Computed values

At the PET-MAD-S 1.6 (machine-learned potential) level, CsIF6 (space group R-3m) shows an energy of formation of -2.05 eV/atom.
According to SevenNet-0 (machine-learned potential), HfZrTi2O8 (space group Cm) has an energy of formation of -3.25 eV/atom.
According to HSE06 hybrid DFT, ScSi2 (space group I4/mmm) (remark: doubtful: it includes the strain energy of another functional's geometry) has an energy of formation of -0.25 eV/atom.
At the LAK level, K3Ca2F7 (space group I4/mmm) (remark: doubtful: it includes the strain energy of another functional's geometry) shows an energy of formation of -3.63 eV/atom.
According to RPA@r2SCAN, D0a MoNi3 has an energy of formation of -0.06 eV/atom.
At the PET-OMat-S (machine-learned potential) level, Pt2Cu4Al (space group R3m) shows an energy of formation of -0.15 eV/atom.
According to DFT (PBEsol), YSc2In2N5 (space group I4/mmm) has an energy of formation of -1.10 eV/atom.
At the rev-vdW-DF2 level, Cu2MoI6 (space group R-3) shows an energy of formation of -0.41 eV/atom.
According to PET-OMAD-S+D3(BJ) (machine-learned potential), Hg2GeSiP4 (space group I-4) has an energy of formation of -0.02 eV/atom.
At the WC level, V2MoSi (space group Ama2) (remark: doubtful: it includes the strain energy of another functional's geometry) shows an energy of formation of -0.52 eV/atom.
At the PET-MAD-S 1.6 (machine-learned potential) level, Sc2TlInSe4 (space group P2/m) shows an energy of formation of -1.43 eV/atom.
According to HSE06 hybrid DFT, LiGaSe2 (space group P-4m2) (remark: doubtful: it includes the strain energy of another functional's geometry) has an energy of formation of -1.03 eV/atom.
At the DFT (PBEsol) level, GeSnSTe (space group P21/m) shows an energy of formation of -0.26 eV/atom.
At the optB88-vdW level, Z phase (TaCrN) (remark: doubtful: it includes the strain energy of another functional's geometry) shows an energy of formation of -1.05 eV/atom.
According to DFT-LDA, Ca3FeN3 (space group Cmcm) (remark: doubtful: it includes the strain energy of another functional's geometry) has an energy of formation of -1.08 eV/atom.
At the HSE06 hybrid DFT level, TlInF6 (space group R-3) (remark: doubtful: it relaxed to a cell whose proportions differ from the given one's by over 8%) shows an energy of formation of -2.26 eV/atom.
At the MACE-MPA-0 (machine-learned potential) level, Ti4Mg3 (space group I4/mmm) shows an energy of formation of 0.02 eV/atom.
According to r2SCAN meta-GGA, TaZr3SnO10 (space group R3m) has an energy of formation of -3.12 eV/atom.
At the DFT (PBEsol) level, CuIrSnSe4 (space group Imma) shows an energy of formation of -0.35 eV/atom.
At the DFT (PBEsol) level, TaNb3As2N2 (space group Cm) shows an energy of formation of -0.79 eV/atom.
At the HSE06 hybrid DFT level, Pt2RuAl4 (space group R3m) (remark: doubtful: it includes the strain energy of another functional's geometry) shows an energy of formation of -0.48 eV/atom.
At the rev-vdW-DF2 level, ScGe2BiTe5 (space group P3m1) shows an energy of formation of -0.43 eV/atom.
At the vdW-DF-C09 level, Nb3MoCo3Al (space group P-6m2) (remark: doubtful: it includes the strain energy of another functional's geometry) shows an energy of formation of 0.13 eV/atom.
At the DFT (PBEsol) level, LiNbRhGa (space group F-43m) shows an energy of formation of -0.53 eV/atom.